DFT results

compound & symmetry & case & method & remark & result \\
\hline
LaIr2Al2 & - & (100) film, slab thickness of about 8 Å, indexed in the ordered cell, Al atoms nearest the surface replaced with Ga & DFT-LDA & - & calculated band gap 0.00 eV \\
inverse Heusler Mn2CoAl & F-43m & Zr substituting for Al, 1 in 8 & hybrid DFT (HSE06) & doubtful: the moment doesn't fit the electron count, so bands are partly filled on this k-mesh & calculated electronic gap between occupied and empty levels 0.000 eV; total spin magnetic moment of the cell 16.25 Bohr magnetons; maximum atom-resolved spin moment 3.781 Bohr magnetons \\
rhombohedral KMnF6 & R-3m, no. 166 & - & DFT (PBEsol) & - & maximum atom-resolved spin moment 1.866 Bohr magnetons \\
cubic K2HfPoO6 & Fm-3m, no. 225 & Zr substituting for Hf, on 1 of 4 sublattice sites & DD-r²SCANH & - & calculated electronic gap between occupied and empty levels 2.845 eV \\
rhombohedral ordered GaP0.625As0.375 & R3m, no. 160 & neutral P vacancy (site 5 of 5), relative to the pure elements, supercell of 48 atoms & DFT (PBEsol) & - & formation enthalpy 3.33 eV \\
monoclinic ZrTe3 & P21/m, no. 11 & Hf substituting for Zr, on 1 of 8 sublattice sites & r²SCAN+D3(BJ)+SOC & doubtful: it includes the strain energy of another functional's geometry & substitutional energy 0.41 eV \\
monoclinic NaMn3O6 & C2/m, no. 12 & - & DFT-LDA & - & calculated largest spacing between adjacent energy levels near the Fermi level 0.490 eV; calculated electronic gap between occupied and empty levels 0.000 eV \\
tetragonal Ba4Ru4As3P & I4mm, no. 107 & - & DFT (r2SCAN) & - & heat of formation -0.83 eV per atom \\
HfTaNb2C4 & R3m & - & DFT (PBEsol) & - & elastic tensor component C33 555.0 GPa; elastic tensor component C44 251.6 GPa; Poisson's ratio (Voigt–Reuss–Hill average) 0.210; polycrystalline longitudinal elastic wave velocity vl 7.428 km s⁻¹; vt (polycrystal) 4.498 km s⁻¹; Debye temperature derived from elastic moduli 660.2 K \\
fluorite-type NiSi2 & - & vanadium substituting for Si, with 3.85% vanadium & PBEsol+DMFT & - & largest long-lived d-shell local moment in the paramagnetic state 1.741 Bohr magnetons; max. instantaneous d moment 2.489 Bohr magnetons \\
hexagonal BaGaAl & P-6m2, no. 187 & (11-20) surface plane, 13.3 Å thick layer & PBEsol+D3(BJ) & - & density of states N(E) averaged over approximately EF ± 0.2 eV 0.783 states/eV per atom \\
tetragonal Ba2Pt3PdZn4 & P-4m2, no. 115 & - & r²SCAN+SOC & - & density of states N(E) averaged over approximately EF ± 0.4 eV 0.322 states/eV per atom \\
ZrTaNb4N6 & P3m1 & Sb substituting for Nb (site 4 of 4), 1 in 16 & hybrid DFT (HSE06) & - & substitutional energy 7.09 eV \\
Nb3W3Ga2 & R32 & - & DFT-LDA & - & density of states N(E) averaged over approximately EF ± 0.4 eV 0.932 states/eV per atom \\
monoclinic Hf2ZrTaS8 & Cm, no. 8 & Se substituting for S (site 6 of 8), on 1 of 16 sublattice sites & r²SCAN+D3(BJ) & - & substitutional energy 0.49 eV \\
trigonal K2PdNiH6 & P-3m1, no. 164 & (11-20) surface plane, 8.4 Å thick layer & DFT (r2SCAN) & - & density of states N(E) averaged over approximately EF ± 0.2 eV 0.050 states/eV per atom \\
monoclinic Cs2SnHg2Te4 & C2/m, no. 12 & (010) surface plane, 7.0 Å thick layer & hybrid DFT (HSE06) & - & CBM depth below vacuum 2.40 eV \\
orthorhombic BaH2TeO2F4 & Pmn21, no. 31 & (100) surface plane, 12.3 Å thick layer & DFT (r2SCAN) & - & surface energy 0.22 J/m^2 \\
monoclinic Zr2TaSe5Te & Cm, no. 8 & sheet, 1 layer thick & optPBE-vdW & doubtful: it includes the strain energy of another functional's geometry & heat of formation -1.00 eV per atom \\
Fe6GaSi & P4/mmm & - & MACE-MPA-0 (machine-learned potential) & - & mean atomic volume 11.8 Å^3/atom \\
cubic TaW7 & Pm-3, no. 200 & Mn substituting for W (14-fold site), with 7.14% manganese & hybrid DFT (HSE06) & - & density of states N(E) averaged over approximately EF ± 0.4 eV 0.379 states/eV per atom \\
tetragonal YGa5Al & P4/mmm, no. 123 & - & DFT (PBEsol) & - & density of states N(E) averaged over approximately EF ± 0.4 eV 0.385 states/eV per atom \\
rhombohedral YScO3 & R-3, no. 148 & (10-11) surface plane, 13.6 Å thick layer & r²SCAN+D3(BJ)-ATM & - & CBM depth below vacuum 1.18 eV \\
monoclinic BaPdO3 & C2/m, no. 12 & (100) surface plane, 9.7 Å thick layer & DFT (PBEsol) & - & surface energy 0.44 J/m^2 \\
tetragonal Cs2PbCrCl6 & I4/m, no. 87 & Au substituting for Pb, on 1 of 4 sublattice sites & hybrid DFT (HSE06) & - & density of states N(E) averaged over approximately EF ± 0.4 eV 0.053 states/eV per atom; near-EF spin polarization 100 %; total spin magnetic moment of the cell 15 Bohr magnetons; maximum atom-resolved spin moment 3.570 Bohr magnetons \\
monoclinic NbMo5 & C2/m, no. 12 & - & hybrid DFT (HSE06) & - & mean atomic volume 15.7 Å^3/atom \\
rhombohedral Hf2CN & R3m, no. 160 & neutral Hf vacancy (next to 3 C and 1 N), 28-site supercell & hybrid DFT (HSE06) & - & density of states N(E) averaged over approximately EF ± 0.4 eV 0.181 states/eV per atom \\
cubic BaPbHf2O6 & Fm-3m, no. 225 & - & DSH & - & calculated band gap 5.20 eV \\
Mg2Cu5Ga4 & Fmmm & neutral Cu vacancy (site 3 of 3), 33-atom cell, from the pure elements & DFT (r2SCAN) & - & formation enthalpy 0.70 eV \\
monoclinic LaPd8Cu4 & C2/m, no. 12 & neutral Pd self-interstitial, relative to the pure elements, supercell of 26 atoms & DFT (r2SCAN) & - & formation enthalpy 2.11 eV \\
tetragonal La3Si2C2 & I4/mmm, no. 139 & (100) surface plane, 3.8 Å thick layer & hybrid DFT (HSE06) & - & calculated band gap 0.00 eV \\
tetragonal TaW4Mo4 & I4/mmm, no. 139 & (100) surface plane, 18.9 Å thick layer & HSE12s & doubtful: it includes the strain energy of another functional's geometry & surface energy 4.18 J/m^2 \\